formula  space group  functional  remark  E_f [eV/atom]
NaBa3Ru2O9  P63/mmc  DFT (r2SCAN)  not the ground state  -2.11
Y2Pd6B  R-3m  DFT (r2SCAN)  -  -0.86
NaLi3Ti4Ir4Sn4  P-43m  SCAN+rVV10  doubtful: it includes the strain energy of another functional's geometry  -0.77
monoclinic NbMoCr3C2  Cm, #8  PET-OMat-S (machine-learned potential)  -  -0.14